Q: What does r2SCAN molecular dynamics give for the Hf primary knock-on atom (PKA) in hafnia (baddeleyite-type P2_1/c (a < b < c, β = 99°), 7-fold coordinated by O, 192 atoms, T = 0 K, PKA direction ~3° from a bond line, aimed toward the bonded atom, 3° from the direction toward a bonded neighbour, 112° from c, passing 0.2 Å from the O atom 2.0 Å ahead, one run at E_PKA = 51.4 eV)?
A: The number of surviving Hf vacancies is 2, the number of surviving O vacancies is 0.00, the residual misplaced atom count (interstitial, shifted or anti-site) is 6, the number of atoms that replaced another atom of the same element is 1 and the distance between the initial and final positions of the primary knock-on atom (PKA) is 2.4 Å.